When Zr3Al as a non-crystalline solid (melt-and-quench method) is calculated with PBEsol (remark: a learned potential made the glass), the shortest Al–Al distance is 2.52 Å, the separation of the closest Al–Zr pair is 2.68 Å and the shortest Zr–Zr distance is 2.57 Å.